* CuZnAuF6 (space group C2/c): DFT (r2SCAN) ΔE_hull 81 meV/atom, cohesive energy 3.31 eV atom⁻¹, ρ_calc 6.13 g/cm^3, formation energy with SOC -1.751 eV atom⁻¹
* sodium niobium oxide (NaNb₁₃O₃₃) (space group C2/m): DFT (r2SCAN) mean atomic volume 14.1 Å³/atom
* Ba9Pb3N2 (space group P-3m1): DFT (r2SCAN) free-carrier plasma frequency 0.89 eV, rms electron group velocity at EF 2.37 ×10⁵ m/s, resistivity–mean free path product (ρλ) 187 ×10⁻¹⁶ Ω m², plasma frequency along the direction where it is lowest 0.87 eV, largest principal plasma frequency 0.93 eV, product of bulk resistivity and mean free path (ρ0λ) along the optimal axis 187 ×10⁻¹⁶ Ω m²
* cobalt rhodium selenide (Co₂RhSe₄) (space group P1̄): DFT (r2SCAN) d ln M/d ln V 2.00, inverse volume compressibility 86.3 GPa
* rhombohedral Co₇Gd₂: DFT (r2SCAN) optical absorption per unit volume of a small spherical particle in water between 400 and 700 nm 13 μm²/μm³, optical absorption per unit volume of a small spherical particle in water between 700 and 1350 nm 4.3 μm²/μm³
* rubidium silver iodide (RbAgI₂) (space group Cmcm): r2SCAN+SOC energy separation of the spin-split valence bands 0.00 meV, spin-splitting parameter α of the valence band 0.00 eV Å, spin-splitting energy ΔE (CB) 0.00 meV, conduction band spin splitting parameter αc 0.00 eV Å
* Cr-Ni-Pd compound CrNi₂Pd₆ (space group Fmmm): DFT (r2SCAN) mean atomic volume 13.9 Å³/atom
* lanthanum silver silicide (LaAgSi₂) (space group Cmcm): DFT (r2SCAN) Re(ε) at 633 nm 1.1, ε2 at 633 nm 17
* cesium tetrachloroaluminate (space group Pnma): r2SCAN+rVV10 unsigned quadrupole coupling constant (QCC) of Al 1.18 MHz, highest Al NQR frequency 0.336 MHz
* actinium bromide (Ac₂Br₅) (space group P2₁/m): r2SCAN+rVV10 average atomic basin volume of actinium from Bader analysis 27.5 Å³, average atomic basin volume of bromine from Bader analysis 36.6 Å³
* Y-Co-Sn compound YCoSn₂ (space group Cmcm): DFT (r2SCAN) DOS(EF) 0.40 per eV per atom
* copper chromium fluoride (CuCrF₅) (space group C2/c): r2SCAN+U maximum sphere-projected spin moment 2.40 Bohr magnetons, E(best non-AM order) − E(best AM order) -6.6 meV per magnetic atom
* calcium iridium silicide (Ca₂Ir₃Si₅) (space group C2/c): DFT (r2SCAN) Re(ε) at 633 nm 2.2, ε2 at 633 nm 16
* Cl₅GeK₂Li (space group Cmc2₁): r2SCAN+rVV10 shifted to the HSE06 gap refractive index n along [100] at λ = 589 nm 1.82, refractive index for 589 nm light polarised parallel to the b-axis 1.80, real part of the refractive index for E ∥ c at 589 nm 1.84
* Nb-Mn-Ir-Ga compound NbMnIrGa (space group F4̄3m): DFT (r2SCAN) DOS(EF) 0.53 per eV per atom
* Zn2Ga8Al3 (space group Cmmm): DFT (r2SCAN) formation energy per atom 0.09 eV atom⁻¹
* cesium rubidium platinum hydride (CsRbPtH₂) (space group R3m): hybrid DFT (HSE06) calculated energy band gap 3.23 eV
* lithium thorium iridium silicide (LiTh₂Ir₄Si₃) (space group P4̄m2): DFT (r2SCAN) lightness (L*) 74, CIELAB a* 0.00, colour coordinate b* -1, C* 1
* Cr-Pd-Cu compound CrPd₁₅Cu₄ (space group P4/mmm): DFT (r2SCAN) average atomic basin volume of chromium from Bader analysis 10.5 Å³, average atomic basin volume of palladium from Bader analysis 15.3 Å³, average atomic basin volume of copper from Bader analysis 11.2 Å³
* Mg-Bi compound MgBi₂ (space group C2/m): r2SCAN+rVV10 mean atomic volume 28.6 Å³/atom
* magnesium titanium sulfide (MgTi₃S₆) (space group P3̄m1): hybrid DFT (HSE06) calculated direct band gap 1.00 eV
* sodium lithium cobalt oxide (NaLiCoO₃) (space group C2/c): r2SCAN+U E(VB) − E(VB−1) in the spin channel of the valence-band maximum 0.27 eV
* GeLi₃S₈Sc₃ (space group R3̄m): r2SCAN shifted to the HSE06 gap refractive index perpendicular to the c axis at 589 nm 2.85, real part of the refractive index for E ∥ c at 589 nm 2.50
* Hg4ZnTe5 (space group R3m): GW (G₀W₀@HSE06) calculated energy band gap 0.26 eV
* lithium lead iridium oxide (Li₂PbIrO₆) (space group R3): r2SCAN shifted to the HSE06 gap calculated absorption onset energy minus bandgap 0.17 eV, direct absorption onset at α = 10 μm⁻¹ 1.76 eV, α at 589 nm (direct transitions only) 37 per μm, ideal PCE at 0.5 μm absorber thickness (direct transitions only) 28.0 %
* La-Mg-Zn compound LaMg₂Zn₃ (space group P6/mmm): DFT (r2SCAN) lightness (L*) 87, CIELAB a* -4, colour coordinate b* 9, C* 10
* CaRhIn5 (space group P4/mmm): DFT (r2SCAN) lightness (L*) 85, CIELAB a* -1, colour coordinate b* 3, C* 3
* PuBr₃·6H₂O (space group P2/c): r2SCAN+rVV10 shifted to the HSE06 gap long-wavelength index of refraction 1.61, optical dielectric constant 2.58, n(589 nm) 1.62, optical anisotropy Δn in the long-wavelength limit 0.013, double refraction for 589 nm light 0.014, constringence 58
* Pd-Cu-Ag compound Pd₆CuAg (space group P4/mmm): DFT (r2SCAN) dNN(Pd–Cu) 2.70 Å, smallest palladium–palladium separation d_min 2.70 Å, dNN(Pd–Ag) 2.75 Å
* Zr-In compound Zr₅In₆ (space group Immm): DFT (r2SCAN) Zr-4d N(EF) per eV per Zr atom 0.85, In-5s N(EF) per eV per In atom 0.022, In-5p N(EF) per eV per In atom 0.18
* copper magnesium manganese oxide (CuMg₃₀MnO₃₂) (space group P4/mmm): r2SCAN+U shifted to the HSE06 gap refractive index perpendicular to the c axis at 589 nm 1.72, real part of the refractive index for E ∥ c at 589 nm 2.65
* Ir4InSb12 (space group Im-3): DFT (r2SCAN) zz component of the In electric-field-gradient tensor in its principal axis system 0.00 ×10²¹ V/m², zz component of the Sb electric-field-gradient tensor in its principal axis system -17.4 ×10²¹ V/m², Sb quadrupolar asymmetry parameter ηQ 0.71, unsigned quadrupole coupling constant (QCC) of Sb 229 MHz, highest Sb NQR frequency 63.4 MHz